{"compound": "amorphous SiO₂ surface with an OH density of 4.1 nm⁻²", "system": "reaction O-H* + AlMe2(OiPr) → O-AlMe2* + iPrOH (AlMe2(OiPr) = isopropoxodimethylaluminium) at a full inhibitor layer of (dimethylamino)trimethylsilane (bound by SiMe3(NMe2) + H* → SiC3H9* + C2H7N; 2.8 per nm²), less one molecule per cell,, lateral cell area 1.45 nm², under 10 Pa of gas", "method": "transition-state theory on r2SCAN+rVV10", "remark": "not checked against measurements; from a constrained structure, not a true saddle; one patch of a glass that a learned potential made; the slab has a lower form; the true top may be higher; with estimated vibrations", "Arrhenius activation energy of the reaction from the adsorbed state (250 °C) [eV]": 0.37, "log10 of the prefactor of the reaction from the adsorbed state in s⁻¹ (250 °C)": 13.1, "log10 of the rate constant of the reaction from the adsorbed state in s⁻¹ (250 °C)": 9.5, "log10 of the reverse rate constant in s⁻¹ (250 °C)": 5.8, "log10 of the reaction probability per collision (250 °C)": -0.3}
{"compound": "amorphous Ta₂O₅ surface with an OH density of 4.7 nm⁻²", "system": "reaction O-H* + HfCl4 → O-HfCl3* + HCl at a full inhibitor layer of bis(dimethylamino)dimethylsilane (bound by SiMe2(NMe2)2 + H* → SiC4H12N* + C2H7N; 3.1 per nm²), lateral cell area 1.27 nm², under 10 Pa of gas", "method": "transition-state theory on optB88-vdW//r2SCAN+rVV10", "remark": "not checked against measurements; an unconfirmed saddle; one patch of a glass that a learned potential made; the slab has a lower form; with estimated vibrations", "Arrhenius activation energy of the reaction from the adsorbed state (250 °C) [eV]": 1.35, "log10 of the rate constant of the reaction from the adsorbed state in s⁻¹ (250 °C)": -2.2, "log10 of the reaction probability per collision (250 °C)": -14.1}
{"compound": "bare W(110)", "system": "reaction Zr(NMe2)4 → C8H23N4Zr* + H* (by C-H scission; Zr(NMe2)4 = tetrakis(dimethylamido)zirconium) at a full inhibitor layer of acetic acid (bound by AcOH → C2H3O2* + ½ H2; 7.4 per nm²), less one molecule per cell,, 1.48 nm² cell, gas at 10 Pa", "method": "transition-state theory on r2SCAN+rVV10", "remark": "not checked against measurements; an unconfirmed saddle; with estimated vibrations", "Arrhenius activation energy of the reaction from the adsorbed state (250 °C) [eV]": 1.80, "log10 of the prefactor of the reaction from the adsorbed state in s⁻¹ (250 °C)": 8.0, "log10 of the rate constant of the reaction from the adsorbed state in s⁻¹ (250 °C)": -9.4, "log10 of the reaction probability per collision (250 °C)": -24.0}
{"compound": "Si0.5Ge0.5(100), with OH on each dimer's Si and H on its Ge, on alternate sides of the row", "system": "reaction OH* + aniline → NHPh* + H2O, 1.22 nm² cell, gas at 10 Pa", "method": "transition-state theory on HSE06-D3(BJ)//r2SCAN+rVV10", "remark": "r2SCAN+rVV10 missed its lab check on sticking probabilities; one random arrangement of the alloy; with estimated vibrations", "Arrhenius activation energy of the reaction from the adsorbed state (250 °C) [eV]": 1.54, "log10 of the rate constant of the reaction from the adsorbed state in s⁻¹ (250 °C)": -2.8, "log10 of the reverse rate constant in s⁻¹ (250 °C)": -0.4, "log10 of the reaction probability per collision (250 °C)": -13.5}
{"compound": "clean ruthenium (0001) surface", "system": "reaction [C2H3O2]* + Ru(cymene)(chd) → [C2H3O2]Ru(cymene)* + chd (Ru(cymene)(chd) = (1,3-cyclohexadiene)(p-cymene)ruthenium) at a full inhibitor layer of acetic acid (bound by AcOH → C2H3O2* + ½ H2; 7.6 per nm²), lateral cell area 1.57 nm², under 10 Pa of gas", "method": "transition-state theory on optB88-vdW//r2SCAN+rVV10", "remark": "not checked against measurements; from a constrained structure, not a true saddle; the constraint may raise the top; with estimated vibrations", "Arrhenius activation energy of the reaction from the adsorbed state (250 °C) [eV]": 2.77, "log10 of the rate constant of the reaction from the adsorbed state in s⁻¹ (250 °C)": -14.4, "log10 of the reaction probability per collision (250 °C)": -29.5}
{"compound": "clean copper (111) surface", "system": "reaction [C5H4N]* + Ru(tmm)(CO)3 → [C5H4N]Ru(tmm)(CO)2* + CO (Ru(tmm)(CO)3 = tricarbonyl(trimethylenemethane)ruthenium) at a full inhibitor layer of pyridine (bound by pyridine → C5H4N* + ½ H2; 4.7 per nm²), lateral cell area 1.48 nm², under 10 Pa of gas", "method": "transition-state theory on optB88-vdW//r2SCAN+rVV10", "remark": "not checked against measurements; from a constrained structure, not a true saddle; with estimated vibrations", "Arrhenius activation energy of the reaction from the adsorbed state (250 °C) [eV]": 2.89, "log10 of the rate constant of the reaction from the adsorbed state in s⁻¹ (250 °C)": -14.8, "log10 of the reaction probability per collision (250 °C)": -27.6}
{"compound": "amorphous Al₂O₃ surface with an OH density of 7.2 nm⁻²", "system": "reaction [C6H6N]* + WF6 → F* + [C6H6N]WF5 at a full inhibitor layer of aniline (bound by aniline + OH* → C6H6N* + H2O; 4.5 per nm²), less one molecule per cell,, lateral cell area 1.11 nm², under 10 Pa of gas", "method": "transition-state theory on HSE06-D3(BJ)//r2SCAN+rVV10", "remark": "not checked against measurements; from a constrained structure, not a true saddle; one patch of a glass that a learned potential made; the slab has a lower form; with estimated vibrations", "Arrhenius activation energy of the reaction from the adsorbed state (400 °C) [eV]": 1.62, "log10 of the rate constant of the reaction from the adsorbed state in s⁻¹ (400 °C)": 1.1, "log10 of the reaction probability per collision (400 °C)": -11.9}
{"compound": "clean molybdenum (110) surface", "system": "reaction Mo(CO)6 → Mo(CO)5* + CO* at a full inhibitor layer of 1-hexyne (bound by BuCCH → C6H9* + ½ H2; 5.9 per nm²), lateral cell area 1.54 nm², under 10 Pa of gas", "method": "transition-state theory on r2SCAN+rVV10", "remark": "not checked against measurements; from a constrained structure, not a true saddle; with estimated vibrations", "Arrhenius activation energy of the reaction from the adsorbed state (250 °C) [eV]": 5.64, "log10 of the prefactor of the reaction from the adsorbed state in s⁻¹ (250 °C)": 9.0, "log10 of the rate constant of the reaction from the adsorbed state in s⁻¹ (250 °C)": -45.4, "log10 of the reaction probability per collision (250 °C)": -59.5}